Computed values

* a free-standing (011) film of 6 cation layers cut from polar orthorhombic (Pca21) ZrO2, polar axis c, bare: r2SCAN+rVV10 (remark: not checked against measurements) energy of the crystal that it was cut from relative to the bulk monoclinic (P21/c) phase 34.8 meV per cation
* a free-standing (001) film of 3 cation layers cut from polar orthorhombic (Pca21) Hf0.5Zr0.5O2, polar axis c, Hf and Zr in alternate planes, 1×2 cell, with 1 × (O²⁻ added on the positive face and O²⁻ taken off on the negative face) per 53 Å² cell: PBEsol on r2SCAN+rVV10 geometries (remark: not checked against measurements) energy of the crystal that it was cut from relative to the bulk monoclinic (P21/c) phase 55.8 meV per cation